* CsCl-type LuPd [Pm-3m]: DFT-LDA DOS within ~0.2 eV of EF 0.525 states/eV per atom, ⟨vF⟩ 8.087 10⁵ m/s